Calculated properties

- AgAsTeO6 [P-31c]: r2SCAN in-plane (ab) electron effective mass 0.32 mₑ, c-axis electron effective mass 0.50 mₑ
- La4AuPS2 [P2/m]: r2SCAN+rVV10 formation energy from the elements -1.85 eV/atom
- C2H6N4S [P-1]: r2SCAN+rVV10 elastic constant C45 -0.3 GPa, elastic constant C46 -1.5 GPa, elastic constant C56 0.2 GPa
- PdSr6Ba2 [Fm-3m]: r2SCAN slope of ln(magnetic moment) vs. ln(volume) 2.35, bulk modulus (K) 12.4 GPa